Simulation summary

Crystal; Space group; Functional; Result
BiBO₃; R-3c; DFT-r2SCAN; E(VB) − E(VB−1) 1.93 eV
SrZn₁₁Ga; C2/m; DFT-r2SCAN; "Zn 3d PDOS per atom integrated over occupied states 10; zinc 3d band centre (filled states only, Fermi level at zero) -7.76 eV; Ga 4s PDOS per atom integrated over occupied states 1.6; gallium 4s band centre (filled states only, Fermi level at zero) -6.97 eV; Ga 4p PDOS per atom integrated over occupied states 3.6; gallium 4p band centre (filled states only, Fermi level at zero) -3.77 eV"